Simulation summary

r²SCAN predicts that the (11-23) surface of BaAuSb in #194 has a surface energy of 0.62 J/m2.
r²SCAN predicts that the (110) surface of FeCuAl in P4/nmm has a surface energy of 1.68 J/m2.
r2SCAN+rVV10 predicts that the (101) surface of Sc3Se2S2 in C2/m has a surface energy of 0.74 J/m2.
r²SCAN predicts that the (110) surface of Nb<sub>3</sub>W in #225 has a surface energy of 2.50 J/m2.
r²SCAN gives the (100) surface of Ba2PbO3 in P-1 a surface energy of 0.25 J/m2.
r²SCAN gives the (201) surface of Ti<sub>4</sub>InN in #12 a surface energy of 1.90 J/m2.
r²SCAN gives the (001) surface of Hf<sub>5</sub>Co<sub>2</sub>Sb<sub>2</sub> in #63 (without spin polarization) a surface energy of 0.99 J/m2.
r2SCAN+rVV10 gives the (30-2) surface of Li<sub>2</sub>InAlTe<sub>4</sub> in #5 a surface energy of 0.47 J/m2.
r²SCAN predicts that the (10-1) surface of ReGe<sub>2</sub> in #12 has a surface energy of 1.43 J/m2.
r²SCAN gives the (130) surface of Sc5Rh2Al4 in Pbam a surface energy of 1.71 J/m2.
r2SCAN+rVV10 gives the (001) surface of CoIn<sub>2</sub> in #70 a surface energy of 0.99 J/m2.
r2SCAN+rVV10 gives the (0001) surface of Ca<sub>2</sub>PI in #166 (remark: may be polar) a surface energy of 1.01 J/m2.
r2SCAN+rVV10 predicts that the (210) surface of ullmannite-type IrSbSe has a surface energy of 1.70 J/m2.
r²SCAN predicts that the (110) surface of Cu<sub>5</sub>Sn<sub>7</sub> in #107 has a surface energy of 0.43 J/m2.
r²SCAN predicts that the (113) surface of Y<sub>2</sub>IrAl<sub>8</sub> in #123 has a surface energy of 1.47 J/m2.
r²SCAN predicts that the (100) surface of ZnZr<sub>6</sub>N<sub>3</sub> in #11 has a surface energy of 1.69 J/m2.
r²SCAN predicts that the (130) surface of ThFe<sub>2</sub>Co<sub>3</sub> in #65 has a surface energy of 1.87 J/m2.
r2SCAN+rVV10 gives the (201) surface of SrAu2Bi4 in P42/mnm a surface energy of 0.52 J/m2.
r2SCAN+rVV10 predicts that the (010) surface of GaAl<sub>2</sub>P<sub>3</sub> in #9 has a surface energy of 1.10 J/m2.
r²SCAN gives the (110) surface of Ti<sub>2</sub>NbZn in #225 a surface energy of 1.98 J/m2.
r²SCAN predicts that the (10-12) surface of Mg<sub>5</sub>NbRh<sub>6</sub> in #164 has a surface energy of 2.01 J/m2.
r²SCAN gives the (001) surface of CsBi<sub>5</sub>S<sub>8</sub> in #12 (remark: perhaps lowered by a distortion) a surface energy of 0.21 J/m2.
r2SCAN+rVV10 predicts that the (010) surface of Ag<sub>2</sub>CdGeS<sub>4</sub> in #7 has a surface energy of 0.39 J/m2.
r²SCAN gives the (601) surface of Ba3Cu4Sb4 in C2/m a surface energy of 0.52 J/m2.